Calculations on a Ta atom occupying a B lattice site in zinc-blende BP (neutral defect with 2 unpaired electrons, concentration 1 × 10²⁰ cm⁻³) with PBEsol (partly with r2SCAN force constants) + T-matrix and Boltzmann transport (remark: the same calculation in r2SCAN missed its lab check; leaves out scattering by the defect's spin or reorientation; from a small supercell, whose images affect the defect strongly) yield a phononic thermal conductivity k_ph at 200 K of 134 W/m-K, a phononic thermal conductivity k_ph at 400 K of 86.9 W/m-K and a phononic thermal conductivity k_ph at 600 K of 68.7 W/m-K.
Calculations on a Bi atom occupying an In lattice site in InP (indium phosphide) (neutral charge state, defect density 1×10²⁰ cm⁻³) with PBEsol (partly with r2SCAN force constants) + T-matrix and Boltzmann transport (remark: the same calculation in r2SCAN missed its lab check; from a small supercell, whose images affect the defect strongly) yield a phononic thermal conductivity k_ph at 200 K of 23.0 W/m-K, a phononic thermal conductivity k_ph at 400 K of 13.3 W/m-K and a phononic thermal conductivity k_ph at 600 K of 9.23 W/m-K.
Calculations on interstitial H in 4H-SiC [P63mc] (4H polytype, charge +1, no free-carrier scattering, 1e20 defects/cm³, averaged over directions) with r2SCAN + T-matrix and Boltzmann transport (remark: this method missed its lab check on dopants that give free carriers; the defect's scattering is probably a little low; rough, as an atom is too loosely held to be harmonic) yield a phononic thermal conductivity k_ph at 200 K of 412 W/m-K, a phononic thermal conductivity k_ph at 400 K of 169 W/m-K and a phononic thermal conductivity k_ph at 600 K of 110 W/m-K.
Calculations on Sn on Al's site in zinc-blende AlAs [F-43m] (charge +1, no free-carrier scattering, 1e20 defects/cm³) with HSE06 (partly with r2SCAN force constants) + T-matrix and Boltzmann transport (remark: the same calculation in r2SCAN missed its lab check on dopants that give free carriers; the defect's scattering is probably a little low) yield a phononic thermal conductivity k_ph at 200 K of 54.0 W/m-K, a phononic thermal conductivity k_ph at 400 K of 31.8 W/m-K and a phononic thermal conductivity k_ph at 600 K of 22.8 W/m-K.
Calculations on V_Al in alpha-Al2O3 [R-3c, rhombohedral] (charge state -3, free-carrier scattering neglected, defect concentration 1 × 10²⁰ cm⁻³, directionally averaged) with PBEsol (partly with r2SCAN force constants) + T-matrix and Boltzmann transport (remark: the same calculation in r2SCAN missed its lab check on dopants that give free carriers; the defect's scattering is probably a little low; the change in the bonds probably reaches beyond the atoms calculated; a lower structure may have been missed; this charge state may not be the stable one) yield a phononic thermal conductivity k_ph at 200 K of 46.1 W/m-K, a phononic thermal conductivity k_ph at 400 K of 20.5 W/m-K and a phononic thermal conductivity k_ph at 600 K of 13.9 W/m-K.
Calculations on Cl on C's site in C [Fd-3m] (charge +2, 1 unpaired electron, no free-carrier scattering, 1e20 defects/cm³) with PBEsol (partly with r2SCAN force constants) + T-matrix and Boltzmann transport (remark: the same calculation in r2SCAN missed its lab check on dopants that give free carriers; leaves out scattering by the defect's spin or reorientation; from a small supercell, whose images affect the defect strongly; the force constants are rough) yield a phononic thermal conductivity k_ph at 200 K of 657 W/m-K, a phononic thermal conductivity k_ph at 400 K of 394 W/m-K and a phononic thermal conductivity k_ph at 600 K of 358 W/m-K.
Calculations on Sb on Ge's site in diamond-cubic Ge [Fd-3m] (charge +1, no free-carrier scattering, 1e20 defects/cm³) with r2SCAN + T-matrix and Boltzmann transport (remark: this method missed its lab check on dopants that give free carriers) yield a phononic thermal conductivity k_ph at 200 K of 73.7 W/m-K, a phononic thermal conductivity k_ph at 400 K of 37.5 W/m-K and a phononic thermal conductivity k_ph at 600 K of 25.0 W/m-K.
Calculations on S on O's site in β-Ga2O3 [C2/m] (threefold (two octahedral Ga neighbors) O site, neutral, 1e20 defects/cm³, averaged over directions) with r2SCAN + T-matrix and Boltzmann transport (remark: this method missed its lab check) yield a phononic thermal conductivity k_ph at 200 K of 28.3 W/m-K, a phononic thermal conductivity k_ph at 400 K of 12.7 W/m-K and a phononic thermal conductivity k_ph at 600 K of 8.30 W/m-K.
With r2SCAN + T-matrix and Boltzmann transport, we obtain for an Au atom occupying a Zn lattice site in ZnInGaO4 (zinc indium gallium oxide) [R3m, rhombohedral] (ordered structure, charge state +1, phonon-carrier scattering neglected, defect concentration 1×10²⁰ cm⁻³, directionally averaged) (remark: this method missed its lab check on dopants that give free carriers; the defect's scattering is probably a little low; the real, disordered material conducts heat much less well) a phononic thermal conductivity k_ph at 200 K of 26.9 W/m-K, a phononic thermal conductivity k_ph at 400 K of 13.0 W/m-K and a phononic thermal conductivity k_ph at 600 K of 8.87 W/m-K.
Calculations on an Er substitutional in Si (1E20 defects/cm3 of charge -1, Er relaxes away from the ideal site, phonon scattering by carriers not included) with r2SCAN + T-matrix and Boltzmann transport (remark: this method missed its lab check on dopants that give free carriers; rough, as an atom is too loosely held to be harmonic) yield a phononic thermal conductivity k_ph at 200 K of 41.1 W/m-K, a phononic thermal conductivity k_ph at 400 K of 30.1 W/m-K and a phononic thermal conductivity k_ph at 600 K of 24.2 W/m-K.
Calculations on a Na atom occupying a Ga lattice site in GaP (gallium phosphide) (defect charge -2, concentration 1e20 cm⁻³, carrier-phonon scattering not included) with r2SCAN + T-matrix and Boltzmann transport (remark: this method missed its lab check on dopants that give free carriers; the defect's scattering is probably a little low) yield a phononic thermal conductivity k_ph at 200 K of 47.9 W/m-K, a phononic thermal conductivity k_ph at 400 K of 26.8 W/m-K and a phononic thermal conductivity k_ph at 600 K of 19.2 W/m-K.
With PBEsol (partly with r2SCAN force constants) + T-matrix and Boltzmann transport, we obtain for an Er atom occupying a Mg lattice site in MgO (magnesium oxide) (defect charge +1, concentration 1e20 cm⁻³, carrier-phonon scattering not included) (remark: the same calculation in r2SCAN missed its lab check on dopants that give free carriers; the defect's scattering is probably a little low) a phononic thermal conductivity k_ph at 200 K of 49.2 W/m-K, a phononic thermal conductivity k_ph at 400 K of 28.8 W/m-K and a phononic thermal conductivity k_ph at 600 K of 19.6 W/m-K.